Calculated properties

When LiNi2Ga3 (P6/mmm) is calculated with DFT (r2SCAN), the formation energy is -0.3 eV atom⁻¹.